We ran optB88-vdW on TiAl3O6 (R3) (remark: doubtful: it includes the strain energy of another functional's geometry) and found that its E_form is -3.37 eV per atom.
When a sheet of BiVS2Se2 (Pm) (1 layer) is calculated with PBE+D3(BJ), the E_form is -0.36 eV per atom.
We ran WC on GaIn₃Te₃Se (Immm) and found that its E_form is -0.33 eV per atom.
When Hf₂Ti₃C₂N₃ (I4/mmm) is calculated with DFT-PBE, the E_form is -1.38 eV per atom.